{"compound": "PtTa", "space_group": "P4/mmm, No. 123", "system": "(201) surface plane", "method": "DFT-r2SCAN", "surface formation energy [J/m^2]": 2.7}
{"compound": "Na2O2", "space_group": "Cmce, No. 64", "method": "DFT-r2SCAN", "bulk modulus [GPa]": 53}
{"compound": "AlFe3N4", "space_group": "P-4m2, No. 115", "method": "DFT-r2SCAN", "net magnetization [μ_B/atom]": 0.0}
{"compound": "CsInS2", "space_group": "I4/mcm, No. 140", "method": "r2SCAN+rVV10", "bulk modulus [GPa]": 27}